First-principles data

r2SCAN meta-GGA gives Al substituting for Ti at the Σ5 (210)[001] symmetric tilt grain boundary in rock-salt TiN (Ti-site substitution at the site of greatest compression, GB area per solute 0.80 nm²) (remark: not checked against measurements) a segregation energy from a substitutional site in bulk TiN (negative if bound) of -0.02 eV.